Simulation summary

When an O atom (neighbours Ga at 1.84 Å (which has 4 O), Zn at 2.05 Å (4 O), Zn at 2.14 Å (4 O), Zn at 2.21 Å (5 O)) in low-density non-crystalline InGaZnO4 (mass density 5.53 g/cm³) (quenched structure 5, no defects, broadening of 1 eV, energy axis shifted so the ZnO peak matches experiment) is calculated with LAK with a full core hole on r2SCAN geometries (remark: such values missed their lab check; a learned potential made the glass), the onset of the O K-edge absorption (where the cross-section reaches 0.25 Mb) is 531.43 eV, the centroid of the O K-edge absorption (over 528 to 548 eV) is 538.25 eV, the peak energy of the O K-edge absorption (1st of 3 peaks) is 534.0 eV, the peak energy of the O K-edge absorption (2nd of 3 peaks) is 536.4 eV and the peak energy of the O K-edge absorption (3rd of 3 peaks) is 544.7 eV.